Calculated properties

Formula	Space group	Functional	Result
CoMnO(AsO4)	C2/c	r2SCAN+U	current spin polarization P (maximized over direction) 0.0 %; maximum altermagnetic splitting ΔE_max 0.00 eV; mean altermagnetic spin-splitting energy ⟨ΔE⟩ 0.000 eV; stabilization energy of the best altermagnetic state over the best non-altermagnetic state -11.6 meV per magnetic atom
LiMnP	P4/nmm, tetragonal	r2SCAN+rVV10	average volume per atom 16.1 Å^3/atom